Calculated properties

When Sb-doped 2H-MoTe<sub>2</sub> (P63/mmc, 6.25% of Te sites substituted, 1.6×10²¹ cm⁻³) (bulk layered compound, periodic impurities in the neutral charge state, lattice vectors from r2SCAN+rVV10 before doping, SOC off) is calculated with LAK on r2SCAN+rVV10 geometries (remark: not checked against measurements; its carriers are neither clearly free nor bound), the K conduction valley energy referenced to the CBM in the undoped host is 0.171 eV, the change upon doping in the energy offset of the K conduction valley from the CBM is 0.020 eV and the valence-band maximum minus the K valence-valley energy, undoped host is 0.025 eV. We ran LAK on r2SCAN+rVV10 geometries on S-site-doped 2H-MoS<sub>2</sub> (P63/mmc) with an atomic ratio Te/(S + Te) of 1% (3.7×10²⁰ cm⁻³) (bulk layered compound, periodic impurities in the neutral charge state, lattice vectors from r2SCAN+rVV10 before doping, SOC off) (remark: not checked against measurements) and found that its K conduction valley energy referenced to the CBM in the undoped host is 0.038 eV and its change upon doping in the energy offset of the K conduction valley from the CBM is 0.024 eV.